With DFT-PBEsol, we obtain for ScRh2NiB (P4/mmm) a density of states within about 0.2 eV of the Fermi energy of 0.055 states/eV per atom.
With DFT-PBEsol, we obtain for Mg2CdY3Cu3 (Amm2) (-2.25% biaxial strain in the (001) plane) a density of states within about 0.2 eV of the Fermi energy of 0.782 states/eV per atom, an energy relative to the unstrained structure of 7.335 meV atom⁻¹ and a direction-averaged in-plane stress σip (positive for tension) of -2.468 GPa.
With r2SCAN+SOC, we obtain for La3Cu2Sn4 (C2/m) a density of states within about 0.2 eV of the Fermi energy of 0.428 states/eV per atom.
With N12, we obtain for Al5NAs2Bi2 (R3m) a density of states within about 0.2 eV of the Fermi energy of 0.242 states/eV per atom.